Computed values

compound; symmetry; case; functional; remark; result
gaseous AlH3(NH3)⁺; -; doublet, cation of: amminetrihydridoaluminium; ωB97X-D3(BJ); -; "Hirshfeld charge on Al 0.62 e; minimum q_Hirshfeld among terminal H ligands of the central Al atom -0.10 e; most positive charge from Hirshfeld population analysis for a terminal hydrogen attached to the aluminum centre 0.01 e; net Hirshfeld charge on coordinated NH₃ 0.46 e; spin population (Hirshfeld) of the aluminum atom 0.34; minimum Hirshfeld spin population ρs among H atoms bonded only to the central Al 0.00"
HfO2/SiO2 on strained Si0.75Ge0.25(001) with the in-plane lattice constant of Si; -; "O atom (bonded to 2 Si at 1.65 to 1.66 Å with an angle of 148°; 1.7 Å from the defect's centre; 0.1 Å into the Si0.75Ge0.25 from the Si0.75Ge0.25/SiO2 interface at the channel's upper face) at a Si dangling bond (backed by one Ge, one O and one Si) (charge 0; spin moment 1 μB; 0.6 Å into the Si0.75Ge0.25 from the Si0.75Ge0.25/SiO2 interface at the channel's upper face) in a stack"; hybrid DFT (HSE06); "one small model of the interface; the alloy is an ordered stand-in"; ground-state IAO charge of O -0.89 e
V_GaH_2 near the interface of amorphous HfO2 on amorphous InGa3Zn2O8; -; z = 3.0 Å into amorphous InGa3Zn2O8, with z = 0 at interface 1; DFT (r2SCAN); "one site in one model; the defect moves or rebonds away from this site; includes a wider rearrangement of the stack; the passivant doesn't stay bonded at the defect; an unsure charge correction; not checked against measurements"; E_bind (>0 if bound) with respect to 2 separate H_i at 4.9 Å inside a-InGa3Zn2O8, EF at the a-InGa3Zn2O8 valence-band maximum 0.08 eV
HF adsorbed on Ru(0001) precovered with 9.8 O per nm²; -; 1.02 nm² cell; r2SCAN+rVV10//rev-vdW-DF2; the same calculation in rev-vdW-DF2 missed its lab check on clean surfaces; Ead (negative = bound) -0.69 eV
aqueous cleavage of the Si-O bond of Si(CH2SiH3)(OH)2-OSiH3 (a cluster model of a low-k film or a silane's monolayer) by H3PO4; -; 1 M etchant, 3 more waters treated explicitly, associative channel; ωB97M-V/SMD//B3LYP-D4; this method missed its lab check; electronic energy change from the isolated reactants to the product complex -46.2 kJ mol⁻¹
dangling bond on an N atom bonded to two Si, near Si3N4/polar-GaN interfaces; -; 2.4 Å into the amorphous Si3N4 from interface 2, the N face, (000-1), of GaN against Si3N4, total charge 0, reaction: N-H + H′2 → N-H′ + HH′; r2SCAN+rVV10; "one path at one site in one model; an end point may not be fully relaxed; not checked against measurements"; relative energy of the final state (zero = neutral passivated site alone + H2 gas) 0.26 eV
splitting of surface-bound SiH into adsorbed hydrogen and silicon atoms on Ir(211); -; -; optB88-vdW//rev-vdW-DF2; not checked against measurements; ΔrE for separately adsorbed species -0.31 eV
gas-phase ion-pair formation e⁻ + Al(NEt2)3 → Al(NEt2)2⁻ + NEt2⁺ (rearranged) + e⁻; -; -; PBE0-D3(BJ)//ωB97X-D3(BJ); not checked against measurements; reaction threshold energy from thermochemistry at 0 K 7.80 eV
a-SiO2 with an OH site density of 4.1 sites/nm²; -; "reaction O-[C6H15Si]* + Hf(NMe2)4 → O-Hf(NMe2)3* + [C6H15Si]NMe2 (Hf(NMe2)4 = tetrakis(dimethylamido)hafnium) at a full inhibitor layer of butyl(dimethylamino)dimethylsilane (bound by SiMe2(nBu)(NMe2) + H* → SiC6H15* + C2H7N; 2.1 per nm²), less one molecule per cell,, supercell area 1.45 nm², p_gas = 10 Pa"; transition-state theory on ωB97M-V//r2SCAN+rVV10; "not checked against measurements; an unconfirmed saddle; one patch of a glass that a learned potential made; the slab has a lower form; with estimated vibrations"; lg(k/s⁻¹) for the reaction starting from the adsorbed state, 250 °C -7.3
normal In-O bond near the interface of a-Al2O3 on a-InGaZn4O7; -; 2.0 Å into the amorphous InGaZn4O7 from interface 2, total charge 0, reaction: among the atoms of In-O + HF, a step that breaks In-O, Zn-F, Zn-O, Zn-O, O-H and Al-O and forms In-F, Zn-O, Zn-O, Zn-F, O-Al, Al-O and O-H; r2SCAN+rVV10; "one path at one site in one model; a more direct path may be much lower; not checked against measurements"; energy of the transition state with respect to the neutral site plus free HF 0.09 eV
three-step thermal ALD of Mo on the Mo(110) surface with sequential Mo(PF3)6, O3 and H2 exposures; -; doses: 10 Pa for 2 s then 100 Pa for 10 s then 100 Pa for 10 s, with 5 s purges; a mean-field microkinetic model on RPBE//rev-vdW-DF2 (worse than guessing on published processes); "this model missed its lab check; saturation is unsure, as dense layers rebuild the surface; no growth of Mo, with solid Mo4O11 favoured; that may be false, as this functional puts deposition too far uphill"; "net GPC (Mo, 100 °C) 0.00 atoms/nm²; net GPC (Mo, 200 °C) 0.00 atoms/nm²; net GPC (Mo, 300 °C) 0.00 atoms/nm²"
Cl-covered GaAs(110) at a coverage of 5.9 Cl atoms/nm², starting from the clean surface; -; reaction Cl(g) → Cl(surface), A = 1.35 nm² per surface cell; RPBE//r2SCAN+rVV10; "r2SCAN+rVV10 missed its lab check on metals; a rebuilt layer, which a real surface needn't reach"; average reaction energy from zero to this coverage -2.84 eV
PdSn4; Ccce; r2SCAN structure, axes c < a < b; HSE06 + Boltzmann transport with a constant mean free path; not checked against measurements; "orbital magnetoresistance with the field perpendicular to the current (three-axis average, field × mean free path = 100 T nm) 6.2 %; orbital magnetoresistance with the field perpendicular to the current (three-axis average, field × mean free path = 1000 T nm) 140 %; longitudinal orbital MR (three-axis average, field × mean free path = 100 T nm) 2.5 %; longitudinal orbital MR (three-axis average, field × mean free path = 1000 T nm) 32 %"
hydrogenated amorphous silicon carbide (a-SiC:H, 42 at.% H, Si40C44H60 cell); -; reaction Si-CH3 + NH3 → Si-NH2 + CH4 of one molecule with one Si-CH3 bond, at one 1.87 Å bond picked for a low transition state, with the attacked Si bonded to 1 H and 3 C, and the leaving C to 3 H and 1 Si at angles of 107°, 112° and 114° to the bond; rev-vdW-DF2 on r2SCAN+rVV10 geometries; "not checked against measurements; the glass is a bond-switching model"; pre-reactive complex energy relative to the separated reactants (free molecule and empty glass) 0.01 eV
a-Al2O3 (7.2 F/nm²); -; "surface F atom (bonded to Al, and to Al of the adsorbate; 0.6 Å below the adsorbate-free surface's top heavy atom; one of 2 alike) beside reacted AlMe3 (split into C2H6Al (on F) and CH3 (on Al)), 0.90 nm⁻² coverage"; r2SCAN+rVV10; "one small patch, and a learned potential made the glass; the surface is metastable, as it has a lower form; other products may be lower"; "F–Al bond length 1.80 angstrom; distance from surface F to the bonded Al atom of the adsorbate 1.82 angstrom"
freestanding Hf0.5Zr0.5O2 membrane with (100) faces and 6 cation layers, derived from the polar oIII polymorph (Pca2_1); -; polar axis c, Hf and Zr in alternate planes, with 1 × (3 O replaced by 2 N) on each face per 26 Å² cell; r2SCAN+rVV10; "not checked against measurements; the k-mesh can miss a band edge"; "electron affinity of the P+ face measured from the bulk EC 3.43 eV; Eea relative to the bulk conduction-band edge (negatively polarised face) 3.68 eV"
Ca-substituted polar orthorhombic HfO2 with Ca on 3.12% of cation sites and 1.56% of the O sites vacant to compensate it; -; (111) epitaxial film, biaxial strain of -2%, alloy modelled by one Hf31CaO63 SQS, spatially uniform switching by oxygen transit through the metal planes, via Pbcm; DFT (PBEsol); not checked against measurements; "switching barrier Eb 149.6 meV per formula unit; ΔE between final and initial polarization states, E_final − E_initial, with dopants kept on their original sites 0.4 meV per formula unit; c-axis spontaneous polarization, half the polarization change on switching 64.9 μC/cm²"
monoclinic HfO2; P21/c, #14; Zr_Hf, neutral charge state; DFT (r2SCAN); -; "Zr–O distance (4th nearest O atom) 2.15 angstrom; Zr–O stretching force constant for the 4th nearest O atom 3.7 eV/Å²; Zr–O distance (5th nearest O atom) 2.18 angstrom; Zr–O stretching force constant for the 5th nearest O atom 3.6 eV/Å²; Zr–O distance (6th nearest O atom) 2.25 angstrom; Zr–O stretching force constant for the 6th nearest O atom 1.7 eV/Å²"
amorphous InGaZnO4 of low density (4.75 g/cm³); -; "Ga atom (neighbours O at 1.82, 1.85 and 1.88 Å; H at 1.62 Å; nearest metal Zn at 2.96 Å; 1.62 Å from the defect) at an O vacancy holding two H (charge +2; as one H on metal and a hydroxyl; the missing O was bonded to 2 In, 1 Ga and 1 Zn; nearest metals Zn at 2.0 Å, Ga at 2.1 Å, In at 2.6 Å, In at 2.7 Å and Ga at 3.3 Å)"; LAK ΔSCF on r2SCAN geometries; "not checked against measurements; a learned potential made the glass; without the cell's charged background, about 0.2 eV higher per unit of positive charge"; EB(Ga 2p) − ⟨EB(Ga 2p, defect-free film)⟩ 0.21 eV
AlN(10-10), with one F on each top Al and one H on each top N; -; "surface Al atom (bonded to F and 3 N; 1.6 Å below the surface's top heavy atom; one of 6 alike)"; r2SCAN ΔSCF on r2SCAN+rVV10 geometries; its lab check passed, but had no case like this; "Al 2p3/2 BE shift from the substrate signal 0.28 eV; initial-state term of ΔEB(Al 2p3/2) relative to the substrate line -0.22 eV; Al 2p3/2 XPS shift due to final-state effects, measured from the substrate's own peak 0.50 eV"
gaseous AlMe3(AsH3); -; name: (arsine)trimethylaluminium; ωB97X-D3(BJ); -; zero-point energy 3.574 eV
Si; Fd-3m; recoiling Si atom, bonded to 4 Si, 144-atom cell at 0 K, kicked about 3° off [221], 19° from pointing at a bonded neighbour, on a line that passes 0.8 Å from the Si atom 2.2 Å ahead, one trajectory after a recoil of 15.7 eV; HSE06 on r2SCAN geometries; not checked against measurements; highest potential energy of any trajectory frame, referenced to the ideal crystal 14.20 eV
Mo native oxide, modeled as a-MoO3 with 4.1 OH/nm²; -; "reaction BuSH → SBu* + H* (by S-H scission; BuSH = butanethiol), supercell area 1.46 nm², p_gas = 10 Pa"; transition-state theory on r2SCAN+rVV10; "this method missed its lab check on sticking probabilities; an upper limit; from a constrained structure, not a true saddle; one patch of a glass that a learned potential made; other bonds change too; the product can fall back, so it assumes a further step that takes 1 s; with estimated vibrations"; "log10 of the net rate per site in s⁻¹ at 150 °C, ignoring competing reactions -11.7; log10 of the net rate per site in s⁻¹ at 250 °C, ignoring competing reactions -12.2; log10 of the net rate per site in s⁻¹ at 350 °C, ignoring competing reactions -12.5; log10 of the net rate per site in s⁻¹ at 450 °C, ignoring competing reactions -12.7"
rutile-structured TiO2 with Al-for-Ti and F-for-O substitutions (1 and 1, respectively, per 16-f.u. supercell); -; lowest-energy configuration found, relaxed to zero stress, space group Cm, parent rutile axes with a ≤ b; r2SCAN+rVV10; "not checked against measurements; undoped rutile TiO2 comes out much too soft; includes local shifts around the defects"; "mean polar off-centring of titanium along the a axis 0.014 angstrom; mean Ti polar displacement ⟨ub⟩ 0.014 angstrom; mean polar off-centring of titanium along the c axis 0.016 angstrom"